{"compound": "Ag2HfSO6", "space_group": "Fm-3m", "method": "LAK", "volume [Å³ per atom]": 10.7}
{"compound": "TaRuSi", "space_group": "Pnma", "method": "DFT-r2SCAN", "volume [Å³ per atom]": 14.6}